BeCP2 (I-42d), temperature: 300
functional: Boltzmann equation in r2SCAN
average κ_L (r2SCAN, 300 K): 143.0 W m-1 K-1
r2SCAN BTE phonon thermal conductivity κ_ph in the direction of poorest heat conduction at 300 K: 141.70 W m-1 K-1
lattice thermal conductivity anisotropy ratio κ_max/κ_min at 300 K (BTE, r2SCAN): 1.03
average frequency-normalised phonon linewidth at 300 K (Boltzmann transport, r2SCAN): 0.28 %
wave-like tunneling fraction of the lattice thermal conductivity at 300 K from the Boltzmann transport equation with r2SCAN: 0.34 %

Ge₃SiO₈ (Pmmm), temperature: 300
functional: Boltzmann equation in r2SCAN
average κ_L (r2SCAN, 300 K): 38.8 W m-1 K-1
r2SCAN BTE phonon thermal conductivity κ_ph in the direction of poorest heat conduction at 300 K: 29.89 W m-1 K-1
lattice thermal conductivity anisotropy ratio κ_max/κ_min at 300 K (BTE, r2SCAN): 1.76
average frequency-normalised phonon linewidth at 300 K (Boltzmann transport, r2SCAN): 0.89 %
wave-like tunneling fraction of the lattice thermal conductivity at 300 K from the Boltzmann transport equation with r2SCAN: 1.35 %

Cs₂SnGe (I4̄c2), temperature: 300
functional: Boltzmann equation in r2SCAN
average κ_L (r2SCAN, 300 K): 0.19 W m-1 K-1
r2SCAN BTE phonon thermal conductivity κ_ph in the direction of poorest heat conduction at 300 K: 0.17 W m-1 K-1
lattice thermal conductivity anisotropy ratio κ_max/κ_min at 300 K (BTE, r2SCAN): 1.22
average frequency-normalised phonon linewidth at 300 K (Boltzmann transport, r2SCAN): 6.90 %
wave-like tunneling fraction of the lattice thermal conductivity at 300 K from the Boltzmann transport equation with r2SCAN: 57.00 %

TiAuGa (R3m), temperature: 300
functional: Boltzmann equation in r2SCAN
average κ_L (r2SCAN, 300 K): 9.55 W m-1 K-1
r2SCAN BTE phonon thermal conductivity κ_ph in the direction of poorest heat conduction at 300 K: 8.62 W m-1 K-1
lattice thermal conductivity anisotropy ratio κ_max/κ_min at 300 K (BTE, r2SCAN): 1.33
average frequency-normalised phonon linewidth at 300 K (Boltzmann transport, r2SCAN): 0.62 %

ZnBeSe₂ (P4̄m2), temperature: 300
functional: Boltzmann equation in r2SCAN
average κ_L (r2SCAN, 300 K): 22.4 W m-1 K-1
r2SCAN BTE phonon thermal conductivity κ_ph in the direction of poorest heat conduction at 300 K: 18.19 W m-1 K-1
lattice thermal conductivity anisotropy ratio κ_max/κ_min at 300 K (BTE, r2SCAN): 1.35
average frequency-normalised phonon linewidth at 300 K (Boltzmann transport, r2SCAN): 0.58 %
wave-like tunneling fraction of the lattice thermal conductivity at 300 K from the Boltzmann transport equation with r2SCAN: 0.23 %

Ra3AlN3 (P63/m), temperature: 300
functional: Boltzmann equation in r2SCAN
remark: without scattering by electrons
average κ_L (r2SCAN, 300 K): 2.11 W m-1 K-1
r2SCAN BTE phonon thermal conductivity κ_ph in the direction of poorest heat conduction at 300 K: 1.47 W m-1 K-1
lattice thermal conductivity anisotropy ratio κ_max/κ_min at 300 K (BTE, r2SCAN): 2.31

NaCaLuZn₃O₆ (P2₁2₁2₁), temperature: 300
functional: Boltzmann equation in r2SCAN
average κ_L (r2SCAN, 300 K): 1.72 W m-1 K-1
r2SCAN BTE phonon thermal conductivity κ_ph in the direction of poorest heat conduction at 300 K: 1.38 W m-1 K-1
lattice thermal conductivity anisotropy ratio κ_max/κ_min at 300 K (BTE, r2SCAN): 1.50
mean relative phonon linewidth at 300 K (r2SCAN): 4.4 %
wave-like tunneling fraction of the lattice thermal conductivity at 300 K from the Boltzmann transport equation with r2SCAN: 38.21 %

Mg₂Be₄CO₄ (I4/mmm), temperature: 300
functional: Boltzmann equation in r2SCAN
average κ_L (r2SCAN, 300 K): 28.2 W m-1 K-1
r2SCAN BTE phonon thermal conductivity κ_ph in the direction of poorest heat conduction at 300 K: 11.92 W m-1 K-1
lattice thermal conductivity anisotropy ratio κ_max/κ_min at 300 K (BTE, r2SCAN): 3.04
average frequency-normalised phonon linewidth at 300 K (Boltzmann transport, r2SCAN): 1.26 %
wave-like tunneling fraction of the lattice thermal conductivity at 300 K from the Boltzmann transport equation with r2SCAN: 2.76 %

2H-SiC (P63mc), temperature: 300
functional: Boltzmann equation in r2SCAN
average κ_L (r2SCAN, 300 K): 471.5 W m-1 K-1
r2SCAN BTE phonon thermal conductivity κ_ph in the direction of poorest heat conduction at 300 K: 425.43 W m-1 K-1
lattice thermal conductivity anisotropy ratio κ_max/κ_min at 300 K (BTE, r2SCAN): 1.16
average frequency-normalised phonon linewidth at 300 K (Boltzmann transport, r2SCAN): 0.13 %
wave-like tunneling fraction of the lattice thermal conductivity at 300 K from the Boltzmann transport equation with r2SCAN: 0.02 %
experiment: SiC (hexagonal (listed as wurtzite), P63mc): thermal conductivity 4.9 W/(cm K), or 490 W/(m K)

K8SnSb4 (Fd-3m), temperature: 300
functional: Boltzmann equation in r2SCAN
average κ_L (r2SCAN, 300 K): 0.78 W m-1 K-1
r2SCAN BTE phonon thermal conductivity κ_ph in the direction of poorest heat conduction at 300 K: 0.78 W m-1 K-1
lattice thermal conductivity anisotropy ratio κ_max/κ_min at 300 K (BTE, r2SCAN): 1.00
average frequency-normalised phonon linewidth at 300 K (Boltzmann transport, r2SCAN): 2.30 %
wave-like tunneling fraction of the lattice thermal conductivity at 300 K from the Boltzmann transport equation with r2SCAN: 19.00 %

K₂SiN₂ (Ibam), temperature: 300
functional: Boltzmann equation in r2SCAN
average κ_L (r2SCAN, 300 K): 6.91 W m-1 K-1
r2SCAN BTE phonon thermal conductivity κ_ph in the direction of poorest heat conduction at 300 K: 1.24 W m-1 K-1
lattice thermal conductivity anisotropy ratio κ_max/κ_min at 300 K (BTE, r2SCAN): 14.48
average frequency-normalised phonon linewidth at 300 K (Boltzmann transport, r2SCAN): 3.30 %
wave-like tunneling fraction of the lattice thermal conductivity at 300 K from the Boltzmann transport equation with r2SCAN: 4.43 %

TiNiGe half-Heusler, temperature: 300
functional: Boltzmann equation in r2SCAN
average κ_L (r2SCAN, 300 K): 26.2 W m-1 K-1
r2SCAN BTE phonon thermal conductivity κ_ph in the direction of poorest heat conduction at 300 K: 26.16 W m-1 K-1
lattice thermal conductivity anisotropy ratio κ_max/κ_min at 300 K (BTE, r2SCAN): 1.00
average frequency-normalised phonon linewidth at 300 K (Boltzmann transport, r2SCAN): 0.30 %
wave-like tunneling fraction of the lattice thermal conductivity at 300 K from the Boltzmann transport equation with r2SCAN: 0.32 %